Within DFT-r2SCAN, a neutral Si vacancy in TiRhSi [Pnma] (Si-rich) is found to have a formation energy before geometry optimization of 3.84 eV and a net magnetic moment change Δμ of 0.0 μ_B. Within DFT-r2SCAN, the neutral N vacancy in antiperovskite Cr$_{3}$AsN (N-rich) is found to have a formation energy before geometry optimization of 2.93 eV and a net magnetic moment change Δμ of 1.8 μ_B. Within DFT-r2SCAN, the neutral Sn vacancy in Ir$_{5}$Sn$_{7}$ [#107] (site 4b at 0 0.5 0.09, Sn-rich) is found to have a formation energy before geometry optimization of 2.63 eV and a net magnetic moment change Δμ of 0.0 μ_B. Within DFT-r2SCAN, a neutral W vacancy in W7Mo [Im-3m] (site 8c at 0.25 0.25 0.25, W-rich) is found to have a formation energy before geometry optimization of 3.60 eV and a net magnetic moment change Δμ of 0.0 μ_B.